First-principles data

At the HISS level, near-interface Hf_Ga plus H in an a-Al2O3/a-InGaZnO4 stack (at a depth of 3.8 Å in amorphous InGaZnO4 from interface 1) (remark: one site in one model; shallow levels aren't counted; includes a wider rearrangement of the stack) shows a stable charge across the gap of amorphous InGaZnO4 of 2 e.
At the r2SCAN level, O vacancy in the vicinity of the a-InGaZnO4/a-SiO2 interface (at a depth of 4.1 Å in amorphous SiO2 from interface 1, 2-fold coordinated by Si) (remark: one site in one model; shallow levels aren't counted) shows a stable charge across the gap of amorphous InGaZnO4 of 2 e.